Computed values

r2SCAN and r2SCAN+rVV10 predicts that wurtzite CdTe (space group P63mc) has a static εr of 10.1. Measurements on CdTe (phase not stated) find a static permittivity of 10.6 (297 K, component 11, from infrared measurement).
DFT (r2SCAN) predicts that LaSiP3 (space group P21/c) has a highest phonon frequency ω_max of 536 1/cm, a ⟨ωph⟩ of 254 1/cm, a first-moment Debye temperature of 487 K, a widest gap in the phonon density of states of 54 1/cm, a zero-point vibrational energy (ZPVE) of 47.2 meV/atom and a gravimetric heat capacity at constant volume (298 K) of 0.413 J/g·K.
DFT (r2SCAN) predicts that LiScP2O7 (space group P2_1) (at a temperature of 300 K) has a wavenumber below which modes carry 50% of the heat in a polycrystal with 100 nm grains of 69 1/cm and a wavenumber below which modes carry 90% of the heat in a polycrystal with 100 nm grains of 238 1/cm.
r2SCAN+rVV10 gives Nd3Te4 (space group I-43d) a highest phonon frequency ω_max of 137 1/cm, a ⟨ωph⟩ of 92 1/cm, a first-moment Debye temperature of 176 K, a widest gap in the phonon density of states of 12 1/cm, a zero-point vibrational energy (ZPVE) of 17.1 meV/atom and a gravimetric heat capacity at constant volume (298 K) of 0.182 J/g·K.
DFT (r2SCAN) predicts that Sr2CuGa7 (space group P-4m2) has a room-temperature resistivity of 32.0 μΩ cm.
DFT (r2SCAN) predicts that CaZn2WN4 (space group Pmn2_1) has an elastic tensor component C11 of 225 GPa, an elastic tensor component C12 of 122 GPa, an elastic tensor component C13 of 107 GPa, an elastic tensor component C22 of 165 GPa, an elastic tensor component C23 of 79.8 GPa and an elastic tensor component C33 of 200 GPa.
r2SCAN+U gives MgTi2O4 (space group Imma) a gravimetric heat capacity at constant volume (298 K) of 0.718 J/g·K.
r2SCAN+U gives BaMn2V2O8 (space group I4_1/acd) an average on-site force constant of Ba of 83 N/m, an average on-site force constant of Mn of 137 N/m, an average on-site force constant of V of 768 N/m and an average on-site force constant of O of 218 N/m.